First-principles data

DFT (r2SCAN) run on Zr2Ti4CrN7 [I4/mmm] (remark: not the ground state) finished: bulk modulus B = 255 GPa
DFT (PBEsol) run on Co5Ni2 [C2/m] finished: bulk modulus B = 240 GPa
SevenNet-l3i5 (machine-learned potential) run on TlHgInBrCl₅ [P1, #1] finished: bulk modulus B = 11 GPa
DFT (PBEsol) run on rubidium silver fluoride (RbAgF₂) [R3̄m, #166] finished: bulk modulus B = 18 GPa
PET-OMAD-S (machine-learned potential) run on intermetallic Pt₄Zn₂InGa [Amm2, #38] finished: bulk modulus B = 177 GPa
DFT (r2SCAN) run on RbCuF3 [I4/mcm] finished: bulk modulus B = 46 GPa
SevenNet-l3i5 (machine-learned potential) run on intermetallic BaZn₂Al [R3̄m, #166] finished: bulk modulus B = 35 GPa
PET-OMat-S (machine-learned potential) run on intermetallic Mg₄GaPb [P4/mmm, #123] finished: bulk modulus B = 39 GPa
MACE-MPA-0 (machine-learned potential) run on intermetallic Cu₆InSn [P6̄m2, #187] finished: bulk modulus B = 106 GPa
DFT (PBEsol) run on Li₂TeF₆ [P3̄1m, #162] finished: bulk modulus B = 55 GPa
DFT (PBEsol) run on AuCu5Sn6 [P-31m] finished: bulk modulus B = 92 GPa
MACE-MPA-0 (machine-learned potential) run on Ca4Ir4Ga2SiGe [I4mm] finished: bulk modulus B = 66 GPa